crystal  symmetry  functional  remark  result  experimental value
orthorhombic ErSI  Pmmn, #59  r2SCAN+rVV10  4f levels left out  E above hull 0.0 meV per atom; mass density 5.47 g cm⁻³; formation energy with SOC -2.059 eV per atom  ErSI (hexagonal): density 5.39 g/cm³ (X-ray density)
trigonal PbY2I2  P-3m1, #164  r2SCAN+rVV10  -  E above hull 0.0 meV per atom; E_coh per atom 4.20 eV per atom; mass density 5.96 g cm⁻³; formation energy with SOC -1.264 eV per atom  -